DFT results

TlSmSiSe4 [P21/m] was studied in HSE06 hybrid DFT (remark: 4f levels left out), where its calculated smallest direct gap equals 2.57 eV, its calculated Eg^SOC equals 2.44 eV and its calculated minimum direct band gap with spin-orbit coupling equals 2.45 eV. hexagonal LaFe6Sn6 [#191] was studied in r2SCAN meta-GGA, where its density of electronic states at εF equals 0.51 per eV per atom. Within r2SCAN meta-GGA, hexagonal Ti4AlCO2 [#194] is found to have an O 2p electron count per atom (filled states) of 5.0 and a mean energy of the filled oxygen 2p states measured from the Fermi level of -7.03 eV. Within r2SCAN meta-GGA, monoclinic La6CoIr2 [#14] is found to have an Ir 5d electron count per atom (filled states) of 8.0 and a mean energy of the filled iridium 5d states measured from the Fermi level of -2.64 eV.